Crystal; Functional; Remark; Result
the gas-phase ion-pair formation e⁻ + POF → PO⁺ + F⁻ + e⁻; r²SCAN-D4//ωB97X-D3(BJ); not checked against measurements; Eth (thermochemical, 0 K) 10.90 eV
single O2 molecule on pristine free-standing 2D SiO2 (hexagonal bilayer); rev-vdW-DF2 on r²SCAN+rVV10 geometries; "r2SCAN+rVV10 missed its lab check on the few such cases measured; partly strain, at r2SCAN+rVV10's lattice constant"; "permeation transition-state energy relative to the gas phase 0.44 eV; Ea for membrane permeation (from the physisorbed state) 0.55 eV; E(highest point of passage) − E(well inside the opening) 0.52 eV"